First-principles data

formula, symmetry, system, method, remark, result
tetragonal InMg, P4/mmm, -, AM05, -, average DOS within approximately ±0.2 eV of the Fermi level 0.390 states/eV per atom
Fr2Tl2I3Br, Pm, -, HSE06, -, E_f -1.27 eV/atom
Ga2NSb, Pmc21, +1.2% uniaxial strain along [100], HSE06, -, cell volume per atom 18.8 Å³ per atom
NaZnAsO4, I-4, +1% uniaxial strain along [100], r2SCAN, -, length of lattice vector c 7.608 Å; theoretical density 3.799 g/cm^3; average nearest-neighbour interatomic distance 1.828 Å; minimum first-shell distance around O 1.692 Å; strain averaged over the two transverse directions -0.588 %
monoclinic In₄BAs₂PSb₂, Cm, -2.4% biaxial strain in the (001) plane, MACE-MPA-0 (machine-learned potential), without LO-TO splitting, maximum zone-center phonon frequency (no LO-TO splitting) 453 cm⁻¹
corundum-type V₂O₃, R3̄c, +1.6% uniaxial strain along [0001], PBEsol, doubtful, "ΔE vs. the undeformed cell 2.078 meV atom⁻¹; uniaxial stress (+ tensile, − compressive) 4.495 GPa"
tetragonal TaV₂, I4/mmm, on the lattice of ZrV2, r2SCAN, doubtful, phonon-limited in-plane resistivity ρab at 300 K 60.44 μΩ·cm; c-axis electron-phonon resistivity at 300 K 120.4 μΩ·cm; electron-phonon coupling strength λ 2.136; electronic MFP λe (T = 300 K) 0.911 nm
rhombohedral Sc₂YAlO₆, R3̄, -, PET-MAD-S 1.6+D3(BJ) (machine-learned potential), without LO-TO splitting, maximum zone-center phonon frequency (no LO-TO splitting) 676 cm⁻¹
rhombohedral ScSnSbTe₄, R3m, +1% uniaxial strain along [0001], r2SCAN, -, computed lowest direct bandgap 0.561 eV
monoclinic PbSn₅Se₆, C2/m, -, r2SCAN, -, cell volume per atom 27.6 Å³ per atom
LaY2NC2, P-3m1, +1% biaxial strain in the (0001) plane, r2SCAN, -, relative change in the (0001) interplanar spacing -0.657 %
rhombohedral K₂RbYI₆, R3, -, PBEsol, -, static k value 6.1